{"formula": "Pca2_1 HfO2 (010) slab in vacuum (6 cation layers)", "case": "uncapped slab with 2×1 periodicity, polar axis ∥ c", "xc": "r²SCAN on r²SCAN+rVV10 geometries", "remark": "not checked against measurements", "surface energy (mean of both faces) [J/m2]": 1.9, "energy relative to the bulk monoclinic (P21/c) phase [meV per cation]": 582.6, "energy of the crystal that it was cut from relative to the bulk monoclinic (P21/c) phase [meV per cation]": 61.7, "magnitude of the difference between its faces' vacuum levels [eV]": 0.03}
{"formula": "adsorbed AlBr3 on W(110)", "xc": "rev-vdW-DF2", "remark": "a pose with a barely broken bond is lower; some starts fell apart, so it may be short-lived", "zero-point energy change on adsorption [eV]": 0.01, "net Bader charge on the adsorbate [e]": -0.32, "work function change on adsorption (one adsorbate per 1.14 nm²) [eV]": -0.25, "highest harmonic wavenumber of the adsorbate [cm-1]": 373}
{"formula": "Al1 Zr1", "sg": "Cmcm", "case": "off-center O on Al's site", "xc": "DFT (PBEsol)", "remark": "not checked against measurements; may depend on the cell's size", "formation energy relative to that of O's most stable site (extreme Zr-rich limit, where a native defect costs no energy) [eV]": 0.54, "formation energy relative to that of O's most stable site (extreme Al-rich limit, where a native defect costs no energy) [eV]": 1.67, "formation energy relative to that of O's most stable site (chemical potentials midway between their two extremes) [eV]": 1.10}
{"formula": "the reaction CH3CH(CH3)NCH2* → CH3CH(CH3)NCH* + H* on Si-terminated CoSi2(111)", "xc": "harmonic transition-state theory on r²SCAN+rVV10//rev-vdW-DF2", "remark": "the same calculation in rev-vdW-DF2 missed its lab check on barriers", "log10 of the forward rate constant in s⁻¹ (200 °C)": 8.3, "log10 of the forward rate constant in s⁻¹ (300 °C)": 9.3, "log10 of the forward rate constant in s⁻¹ (400 °C)": 9.9, "log10 of the backward rate constant in s⁻¹ (300 °C, per site at unit coverages)": 4.9, "log10 of the reaction probability per collision from the gas (300 °C)": 0.0}
{"formula": "the gas-phase dissociation SiFBr2 → SiBr2 + F", "xc": "PBE0-D3(BJ)//ωB97X-D3(BJ)", "remark": "not checked against measurements", "bond dissociation energy at 0 K [eV]": 4.63}
{"formula": "amorphous oxide with a metal composition of In:Ga:Zn = 1:4:1", "case": "Zn atom (neighbours O at 1.89, 1.92 and 2.11 Å; nearest metal Ga at 3.00 Å; 2.21 Å from the defect) at an O vacancy holding one H (charge 0; as H on metal; the missing O was bonded to 2 Ga and 1 Zn; nearest metals Ga at 1.7 Å, Ga at 2.0 Å, Zn at 2.2 Å, Ga at 3.3 Å and Ga at 3.3 Å)", "xc": "HSE06 on r²SCAN geometries", "remark": "a learned potential made the glass; it may ionize in a larger cell; this form is never the stable one in HSE06", "net s spin on the atom (in its PAW sphere) [electrons]": 0.018, "net p spin on the atom (in its PAW sphere) [electrons]": 0.017, "net d spin on the atom (in its PAW sphere) [electrons]": 0.012}
{"formula": "amorphous In-Ga-Zn oxide (In:Ga:Zn = 1:1:2)", "case": "In atom (bonded to 5 O at 2.08 to 2.27 Å), defect-free, quenched sample 4", "xc": "LAK on r²SCAN geometries", "remark": "such values missed their lab check, which had only other elements; a learned potential made the glass", "quadrupole coupling C_Q of ¹¹⁵In [MHz]": -118}
{"formula": "gaseous Al(CH3)Br2", "xc": "PBE0-D3(BJ)", "dipole moment [D]": 1.90, "HOMO energy [eV]": -8.40, "computed HOMO-LUMO gap [eV]": 7.28, "zero-point energy [kJ/mol]": 99.7, "standard entropy at 298 K [J/(mol K)]": 352}
{"formula": "the gas-phase dissociation HfI(NMe2) → Hf(NMe2) + I", "xc": "CCSD(T)//ωB97X-D3(BJ)", "remark": "not checked against measurements; includes a large, rough spin-orbit shift", "bond dissociation energy at 0 K [eV]": 3.68}
{"formula": "non-resonant production of the Ti⁺/S⁻ ion pair by electron impact on gaseous TiS", "xc": "ωB97M-V//ωB97X-D3(BJ)", "remark": "not checked against measurements; unsure, as CCSD(T) disagrees", "thermochemical threshold energy at 0 K [eV]": 8.85}
{"formula": "(110) face of silicon with one hydrogen atom bonded to each outermost atom", "case": "recoil ejection of SiH from the surface, SiH recoiling as a unit along the outward normal, bound to the surface by 3 Si–Si bonds, its Si initially 1.22 Å below the uppermost atom, 1.25 nm² supercell at 0 K", "xc": "DFT (r2SCAN)", "mean length of its Si-Si bonds to the surface (before the kick) [Å]": 2.34, "Si-H bond length within the group (before the kick) [Å]": 1.49, "total Bader charge of the group (before the kick) [e]": -0.07}
{"formula": "a shorted capacitor of tetragonal (P4mm) PbTiO3 (001) between Pt(001) electrodes", "case": "25 cation planes thick, ending in PbO, fcc Pt strained to fit the film, abrupt single-domain model, at the interface that the polarization points away from", "xc": "r²SCAN+rVV10", "remark": "not checked against measurements", "distance from the film's outermost cations to the electrode's first plane [Å]": 2.60, "buckling of the electrode's first plane [Å]": 0.29, "Bader charge of the nearer half of the electrode [e/nm²]": 0.89, "mean Bader charge of the film's outermost O [e]": -1.06, "greatest height of the film's O beyond its outermost cations [Å]": 0.47}